First-principles data

With HSE06+D3(BJ), we obtain for As on the S site (site 4 of 8) in WMo₂VS₈ (P3m1) (1 in 24) a M_tot per cell of 2.991 Bohr magnetons and a maximum site-projected spin moment of 0.976 Bohr magnetons.
With rVV10, we obtain for a neutral I-on-Ru antisite in RuI3 (P63/mcm) (24-atom cell) a density of states within about 0.4 eV of the Fermi energy of 0.785 states/eV per atom.